DFT results

crystal & theory & Zr-L bond length in the reactant (L = leaving ligand, bound through H) [Å] & total WMBO to the leaving ligand & relaxed force constant of the breaking bond [N/m] & Bader fragment charge of the leaving ligand before dissociation [e] & electronic dissociation energy to unrelaxed fragments [kJ mol⁻¹] \\
\hline
gas-phase reaction ZrCp2H2 → ZrCp2H + H & PBE0-D3(BJ) & 1.861 & 0.81 & 147 & -0.52 & 301 \\